{"formula": "ZnHgSn2O6", "sg": "R3", "xc": "SevenNet-l3i5+D3(BJ) (machine-learned potential)", "incompressibility [GPa]": 162}
{"formula": "cubic MgRhAgGa", "sg": "F-43m", "xc": "HSE06", "second-order elastic constant C44 [GPa]": 61.84, "ν_VRH": 0.393}
{"formula": "KBr2Cl", "sg": "R-3m", "xc": "PBEsol", "enthalpy of mixing ΔH_mix from the R-3m end members KBr3 and KCl3 [meV per atom]": 60.77}
{"formula": "trigonal SrZn2F6", "sg": "P-31m", "case": "+2% [1-100] uniaxial strain, lateral dimensions fixed", "xc": "r²SCAN", "static ε_r": 7}
{"formula": "orthorhombic Sn2S3Se", "sg": "Imm2", "xc": "PBEsol", "calculated minimum direct band gap [eV]": 0.598}
{"formula": "rhombohedral GaAl2BAs4", "sg": "R3m", "xc": "LDA", "reciprocal of the direction-averaged inverse hole effective mass [m_0]": 0.151}
{"formula": "rhombohedral Ca2PdAl3", "sg": "R-3m", "xc": "PBEsol", "incompressibility [GPa]": 72}
{"formula": "trigonal In3Ga3N4Sb2", "sg": "P3m1", "xc": "PBEsol", "E_f [eV atom⁻¹]": 0.0}